| Compound | Symmetry | Case | Functional | Calculated band-gap energy [eV] | experiment |
|---|---|---|---|---|---|
| Hf2Ta3VC6 | C2/m | (100) slab, t_film = 4.7 Å | HSE | 0.0 | - |
| Zn2Sn2As3Sb | P1 | - | HSE | 0.5 | - |
| URe3O12 | Im-3m | - | r²SCAN | 0.0 | - |
| HfAgCuIn | F-43m | (110) slab, t_film = 6.9 Å | HSE | 0.0 | - |
| AgCuSn | I4/mmm | - | HSE | 0.0 | - |
| ZrTiMn4 | P-3m1 | - | r²SCAN | 0.0 | - |
| Ir3Rh | - | (111)-oriented film, with a thickness of about 9 Å | rev-vdW-DF2 | 0.0 | - |
| trirutile zinc tantalate | - | (001) slab, t_film = 18.3 Å | GGA-PBEsol | 2.4 | bulk ZnTa2O6 (Pbcn): band gap = 4.36 eV |